Compound & Symmetry & Case & Method & Remark & Result & experiment \\
\hline
chalcopyrite ZnGeAs2 & I-42d & at 0.5 GPa & PET-OMAD-S (machine-learned potential) & - & polycrystalline shear modulus in the Voigt-Reuss-Hill approximation 36.94 GPa; Hill-averaged Young's modulus 93.75 GPa; stiffness matrix element C11 100.5 GPa; stiffness matrix element C12 52.96 GPa; stiffness matrix element C13 50.49 GPa; stiffness matrix element C33 100.1 GPa & - \\
CPbSi$_{8}$ & R3m & - & PET-OMat-S (machine-learned potential) & - & polycrystalline shear modulus in the Voigt-Reuss-Hill approximation 26.39 GPa; Hill-averaged Young's modulus 70.85 GPa; stiffness matrix element C11 112.1 GPa; stiffness matrix element C12 49.36 GPa; stiffness matrix element C13 62.63 GPa; stiffness matrix element C33 100.8 GPa & - \\
AgFeRh$_{2}$ & P4/mmm & - & SevenNet-0 (machine-learned potential) & not the ground state; doubtful: it relaxed to a cell whose proportions differ from the given one's by over 8% & polycrystalline shear modulus in the Voigt-Reuss-Hill approximation 49.78 GPa; Hill-averaged Young's modulus 133.8 GPa; stiffness matrix element C11 197.1 GPa; stiffness matrix element C12 97.11 GPa; stiffness matrix element C13 125.0 GPa; stiffness matrix element C33 200.2 GPa & - \\
Ti2MnFePd2Al2 & P-4m2 & - & MACE-MPA-0 (machine-learned potential) & - & polycrystalline shear modulus in the Voigt-Reuss-Hill approximation 60.56 GPa; Hill-averaged Young's modulus 158.0 GPa; stiffness matrix element C11 232.0 GPa; stiffness matrix element C12 70.62 GPa; stiffness matrix element C13 107.6 GPa; stiffness matrix element C33 176.3 GPa & - \\
AsN$_{2}$SeY$_{4}$ & P2/m & - & PET-MAD-S 1.6 (machine-learned potential) & - & polycrystalline shear modulus in the Voigt-Reuss-Hill approximation 77.51 GPa; Hill-averaged Young's modulus 186.9 GPa; Poisson's ratio (Hill) 0.206; isotropic aggregate V$_{P}$ 5.958 km s⁻¹; polycrystalline transverse sound velocity 3.626 km s⁻¹; Debye temperature from elastic constants 447.5 K & - \\
GaHgIr$_{2}$ & Pm$\bar{3}$m & - & PET-OMAD-S (machine-learned potential) & - & polycrystalline shear modulus in the Voigt-Reuss-Hill approximation 57.60 GPa; Hill-averaged Young's modulus 158.2 GPa; max. Γ phonon freq. (computed cell) 248.1 cm^-1; total-energy difference E − E(ordered Fm$\bar{3}$m) -89.85 meV per atom; Poisson's ratio (Hill) 0.373; isotropic aggregate V$_{P}$ 3.992 km s⁻¹ & - \\
Cs$_{3}$FO$_{4}$Se & I4/mcm & - & SevenNet-0 (machine-learned potential) & - & polycrystalline shear modulus in the Voigt-Reuss-Hill approximation 9.73 GPa; Hill-averaged Young's modulus 25.11 GPa; stiffness matrix element C11 29.26 GPa; stiffness matrix element C12 12.61 GPa; stiffness matrix element C13 15.99 GPa; stiffness matrix element C33 33.89 GPa & - \\
Cu$_{2}$GeS$_{4}$Zn & Ama2 & - & PET-OMat-S (machine-learned potential) & - & polycrystalline shear modulus in the Voigt-Reuss-Hill approximation 34.69 GPa; Hill-averaged Young's modulus 90.07 GPa; max. Γ phonon freq. (computed cell) 368.5 cm^-1; total-energy difference E − E(ordered I$\bar{4}$) 6.013 meV per atom; Poisson's ratio (Hill) 0.298; isotropic aggregate V$_{P}$ 5.305 km s⁻¹ & - \\
1T-Se$_{2}$V & - & at 0.5 gigapascals & DFT (LDA) & doubtful & polycrystalline shear modulus in the Voigt-Reuss-Hill approximation 38.85 GPa; Hill-averaged Young's modulus 95.06 GPa; stiffness matrix element C11 177.1 GPa; stiffness matrix element C12 38.98 GPa; stiffness matrix element C13 30.33 GPa; stiffness matrix element C33 52.09 GPa & - \\
C$_{8}$H$_{6}$CrSe$_{4}$ & P$\bar{1}$ & - & rVV10 & - & polycrystalline shear modulus in the Voigt-Reuss-Hill approximation 3.65 GPa; Hill-averaged Young's modulus 9.69 GPa; Poisson's ratio (Hill) 0.327 & - \\
GdRbSSe & P2/m & cell parameters taken from CsGdSeS & DFT-PBEsol & - & polycrystalline shear modulus in the Voigt-Reuss-Hill approximation 20.47 GPa; Hill-averaged Young's modulus 50.07 GPa; maximum site-projected spin moment 6.932 μ_B; Poisson's ratio (Hill) 0.223; isotropic aggregate V$_{P}$ 3.442 km s⁻¹; polycrystalline transverse sound velocity 2.055 km s⁻¹ & - \\
ZrMo2 & Fd-3m & on the lattice of ZrCo2 & MACE-MPA-0 (machine-learned potential) & - & polycrystalline shear modulus in the Voigt-Reuss-Hill approximation 104.3 GPa; Hill-averaged Young's modulus 289.4 GPa; stiffness matrix element C11 531.3 GPa; stiffness matrix element C12 375.0 GPa; stiffness matrix element C44 126.6 GPa; Poisson's ratio (Hill) 0.387 & unstrained ZrMo2 (C15 Laves, Fd-3m): shear modulus 66.1 GPa (polycrystal, corrected for porosity, sample contains 5% Mo, pulse-echo ultrasound) \\